First-principles data

Experimentally, As2Se3 (phase not stated) has an electron mass of 0.36 m_e. We ran r2SCAN+rVV10 on As2Se3 [Pnma] and found that its electron band mass is 0.30 m₀.